Q: What does DFT (LDA) give for Nb5Mo3 in P4/mmm, no. 123 (-1% biaxial strain in the (100) plane)?
A: The D(E) averaged from about 0.2 eV below to about 0.2 eV above EF is 0.743 states/eV per atom.

Task: estimate the DFT-PBEsol result for AlZr2Ti in P4/mmm (on the lattice of MgZr2Ti).
Answer: D(E) averaged from about 0.2 eV below to about 0.2 eV above EF 1.188 states/eV per atom, mean carrier speed at the Fermi energy 2.588 10⁵ m/s, direction-averaged Drude plasma frequency 4.051 eV, Drude ħω_p (ab-plane component) 4.166 eV, intraband plasma energy for polarisation parallel to the c axis 3.812 eV and product of resistivity and electron mean free path, averaged over directions 12.26 10⁻¹⁶ Ω m²

Task: estimate the r2SCAN+SOC result for PdNi2Al in P4/mmm, no. 123 (at 5 GPa).
Answer: D(E) averaged from about 0.2 eV below to about 0.2 eV above EF 0.610 states/eV per atom, largest atomic spin magnetic moment 0.413 μ_B and maximum absolute local orbital moment 0.026 μ_B

Q: What does SCAN give for YScCuNi in F-43m, no. 216 (on the lattice of YScIrNi)?
A: The D(E) averaged from about 0.2 eV below to about 0.2 eV above EF is 0.691 states/eV per atom, the mean carrier speed at the Fermi energy is 4.962 10⁵ m/s and the largest atomic spin magnetic moment is 0.000 μ_B.

Q: What does HISS give for BaZnCd3 in I4mm, no. 107 (on the lattice of BaZnIn3)?
A: The D(E) averaged from about 0.2 eV below to about 0.2 eV above EF is 0.611 states/eV per atom.

Task: estimate the rSCAN result for Pd2In2Sn in P-3m1, no. 164.
Answer: D(E) averaged from about 0.2 eV below to about 0.2 eV above EF 0.243 states/eV per atom

Q: What does optB88-vdW give for MoIr4Al5 in P4/mmm, no. 123?
A: The D(E) averaged from about 0.2 eV below to about 0.2 eV above EF is 0.454 states/eV per atom.

Q: What does DFT-PBEsol give for TaW3 in Immm, no. 71?
A: The D(E) averaged from about 0.2 eV below to about 0.2 eV above EF is 0.353 states/eV per atom, the mean carrier speed at the Fermi energy is 8.135 10⁵ m/s, the G_VRH is 132.8 GPa, the Young's modulus (Voigt–Reuss–Hill average) is 346.3 GPa, the direction-averaged Drude plasma frequency is 6.855 eV and the product of resistivity and electron mean free path, averaged over directions is 10.04 10⁻¹⁶ Ω m².

Q: What does MS-B86bl give for MgZnAl in I4mm, no. 107?
A: The D(E) averaged from about 0.2 eV below to about 0.2 eV above EF is 0.317 states/eV per atom and the mean carrier speed at the Fermi energy is 12.05 10⁵ m/s.

Q: What does mBEEF give for PdAgSn4 in P4/mmm?
A: The D(E) averaged from about 0.2 eV below to about 0.2 eV above EF is 0.370 states/eV per atom.

Task: estimate the rSCAN result for AgO in P42/mmc.
Answer: D(E) averaged from about 0.2 eV below to about 0.2 eV above EF 0.426 states/eV per atom and mean carrier speed at the Fermi energy 3.687 10⁵ m/s

Q: What does vdW-DF3-opt2 give for YCu5Te in P4/mmm, no. 123?
A: The D(E) averaged from about 0.2 eV below to about 0.2 eV above EF is 0.461 states/eV per atom.

Q: What does MS2 give for HfTa2Ru3 in P4/mmm, no. 123?
A: The D(E) averaged from about 0.2 eV below to about 0.2 eV above EF is 1.111 states/eV per atom.

Task: estimate the r2SCAN+D4 result for BaZnSi in P63/mmc, no. 194.
Answer: D(E) averaged from about 0.2 eV below to about 0.2 eV above EF 0.226 states/eV per atom

Task: estimate the DFT (r2SCAN) result for KRh2P2 in I4/mmm.
Answer: D(E) averaged from about 0.2 eV below to about 0.2 eV above EF 0.293 states/eV per atom, direction-averaged Drude plasma frequency 3.522 eV, Drude ħω_p (ab-plane component) 4.257 eV, intraband plasma energy for polarisation parallel to the c axis 0.984 eV, product of resistivity and electron mean free path, averaged over directions 24.12 10⁻¹⁶ Ω m² and basal-plane ρλ 16.48 10⁻¹⁶ Ω m²

Task: estimate the DFT (r2SCAN) result for HfCoGe in P4/nmm, no. 129.
Answer: D(E) averaged from about 0.2 eV below to about 0.2 eV above EF 0.718 states/eV per atom